[PET-OMAD-S+D3(BJ) (machine-learned potential)] YCl₃ (C2/m, #12), sheet, 1 monolayer: cleavage energy = 0.23 J/m²
[PBEsol] YCs, (10-10) film, around 8 angstroms thick, outermost cesium swapped out for potassium: density of states within about 0.2 eV of the Fermi level = 1.669 states/eV per atom